Calculations on LiCdPSe4 in I-4, tetragonal with DD-RSH-CAM yield a theoretical minimum direct band gap of 3.684 eV.
Calculations on ScInN2 in R3m, rhombohedral with PET-MAD-S 1.6+D3(BJ) (machine-learned potential) yield a ΔHf of -1.03 eV per atom.
With MS-PBEl, we obtain for TaNbCu3In3 in P4mm, tetragonal a ΔHf of 0.18 eV per atom.
Calculations on SnC in P4_2/mnm, tetragonal (+0.5% uniaxial strain along [001]) with r2SCAN yield an average strain perpendicular to the loading direction of -0.120 %.